Task: estimate the HSE result for monoclinic MgTaVO₆ (space group Cm).
Answer: unit-cell parameter a 9.517 Å, unit-cell parameter b 3.645 Å, c 6.661 Å, theoretical density 5.549 g cm⁻³, mean distance to the closest neighbouring atom 1.805 Å and lattice angle β of the conventional cell 114.2 deg

Task: estimate the r²SCAN result for cubic Si₃Bi₄ (space group P4̄3m) (at 2 GPa).
Answer: unit-cell parameter a 5.944 Å, theoretical density 7.276 g cm⁻³, mean distance to the closest neighbouring atom 2.697 Å and average nearest-neighbor distance at the 4-coordinate Si site 2.697 Å

Experiment gives CsPbCl3 (Pm-3m) a = 5.605 Å (perovskite, high-temperature form, above 47 C) and a density of 4.168 g/cm³ (cubic perovskite, 323 K, X-ray density).
Q: What does r²SCAN give for cubic CsPbCl₃?
A: The unit-cell parameter a is 5.667 Å, the theoretical density is 4.073 g cm⁻³, the mean distance to the closest neighbouring atom is 3.068 Å, the shortest Cl nearest-neighbour distance is 2.834 Å and the longest Cl–neighbour distance in the first coordination sphere is 2.834 Å.

Q: What does r²SCAN+D3(BJ) give for monoclinic C₆H₄S₄ (space group P2₁/c) (at 4.5 GPa)?
A: The unit-cell parameter a is 12.93 Å, the unit-cell parameter b is 3.575 Å, the c is 17.10 Å, the theoretical density is 2.151 g cm⁻³, the mean distance to the closest neighbouring atom is 1.302 Å and the shortest S nearest-neighbour distance is 1.728 Å.